InGa2Al2BAs6 in Cm | HSE06 | mean distance from Ga to its 4 nearest neighbours: 2.459 Å | mean distance from In to its 4 nearest neighbours: 2.578 Å
In2Al3GaSe6 (indium aluminum gallium selenide) in Cm | HSE06+D3 | mean distance from Ga to its 4 nearest neighbours: 2.506 Å | mean distance from Al to its 4 nearest neighbours: 2.476 Å
Ba2Al3GaSe8 (barium aluminum gallium selenide) in Pm | r2SCAN | mean distance from Ga to its 4 nearest neighbours: 2.423 Å | mean distance from Al to its 4 nearest neighbours: 2.402 Å
InGa2P2Sb in Cm | r2SCAN | mean distance from Ga to its 4 nearest neighbours: 2.461 Å | mean distance from In to its 4 nearest neighbours: 2.660 Å
Ga3AlMg2Ge2N8 in Cm | r2SCAN | mean distance from Ga to its 4 nearest neighbours: 1.967 Å | mean distance from Al to its 4 nearest neighbours: 1.914 Å
In2AlGa3Se6 in Cm | HSE06+D3 | mean distance from Ga to its 4 nearest neighbours: 2.486 Å | mean distance from Al to its 4 nearest neighbours: 2.482 Å
Al8GaInAs8Sb2 in C2 | r2SCAN | mean distance from Ga to its 4 nearest neighbours: 2.538 Å | mean distance from In to its 4 nearest neighbours: 2.680 Å
GaAl4InTe3Se3 in Cm | r2SCAN+D3(BJ) | mean distance from Ga to its 4 nearest neighbours: 2.549 Å | mean distance from Al to its 4 nearest neighbours: 2.554 Å
GaAl3Hg2Se4Te4 in C2 | HSE06 | mean distance from Ga to its 4 nearest neighbours: 2.534 Å | mean distance from Al to its 4 nearest neighbours: 2.515 Å
Ca2Al3Ga5 intermetallic in C222 | PBEsol | mean distance from Ga to its 4 nearest neighbours: 2.563 Å
AlGa2S3 (aluminum gallium sulfide) in Cm | r2SCAN+D3(BJ) | mean distance from Ga to its 4 nearest neighbours: 2.370 Å | mean distance from Al to its 4 nearest neighbours: 2.339 Å
GaAl3Ge4Se4 in Pm | r2SCAN+D3(BJ) | mean distance from Ga to its 4 nearest neighbours: 2.480 Å | mean distance from Al to its 4 nearest neighbours: 2.458 Å
InGaS2 in C2/m | r2SCAN+D3(BJ) | mean distance from Ga to its 4 nearest neighbours: 2.403 Å | mean distance from In to its 4 nearest neighbours: 2.547 Å
GaAlS2Se in Cc | r2SCAN | mean distance from Ga to its 4 nearest neighbours: 2.333 Å | mean distance from Al to its 4 nearest neighbours: 2.305 Å